r²SCAN+rVV10 gives Li3SrNi3N3 (Pmm2) a free-carrier plasma frequency along the direction where it is highest of 8.50 eV and a plasma frequency anisotropy (ωp,max − ωp,min) of 7.60 eV.

r²SCAN+rVV10 predicts that YZn5 (P6/mmm) has a free-carrier plasma frequency along the direction where it is highest of 5.72 eV and a plasma frequency anisotropy (ωp,max − ωp,min) of 0.70 eV.

r²SCAN+rVV10 predicts that Th3Pd4 (R-3) has a free-carrier plasma frequency along the direction where it is highest of 3.10 eV and a plasma frequency anisotropy (ωp,max − ωp,min) of 0.77 eV.

r²SCAN+rVV10 predicts that Y2RuI2 (P-3m1) has a free-carrier plasma frequency along the direction where it is highest of 1.16 eV and a plasma frequency anisotropy (ωp,max − ωp,min) of 0.71 eV.